Calculated properties

vdW-DF3-opt1 run on Li3Al2GaS6 [Cm] finished: ΔEf = -1.2 eV atom⁻¹
PBEsol run on V2GaC [P63/mmc], Pb substituting for Ga, 1 in 8 finished: energy of substitution = 1.7 eV
optB88-vdW run on Ca2PdAu, (110)-oriented slab, thickness of about 10 Å, with substitution of the outermost Ca by Mg finished: E_vac − EF = 3.9 eV
rev-vdW-DF2 run on SiGeS2Se2 [P21] finished: average electron effective mass = 0.80 m_e
r²SCAN run on SrYSe2F [P4/nmm], (100) surface, 8.1 Å film finished: CBM depth below vacuum = 3.5 eV
r²SCAN run on ordered Mg0.5Cd0.5B2 [Pmmm] finished: cell volume per atom = 10 Å³ per atom
optB86b-vdW run on RhPt2Al3 [P4/mmm] finished: DOS within ~0.2 eV of EF = 0.393 states/eV per atom
PBEsol run on Hf4CuGa [P4/mcc], (101) surface, 6.1 Å film finished: E_vac − EF = 3.8 eV
LDA+U run on VOF2 [Imm2], sheet, 2 layers finished: CBM depth below vacuum = 5.9 eV
r²SCAN run on Hg2ZnTe3 [Cc], (010) facet, thickness t = 13.5 Å finished: surface energy γ = 0.2 J/m^2
r²SCAN run on ZrNiSi [Pnma], neutral Si-site vacancy, 24-atom cell, μi = μi(pure element) finished: formation energy E_f = 3.7 eV
HSE06 run on ordered Ge0.25Si0.75 [Pm], neutral Si-site vacancy (site 2 of 12), supercell of 32 atoms finished: calculated largest gap near EF = 1.005 eV, calculated HOMO-LUMO gap = 1.005 eV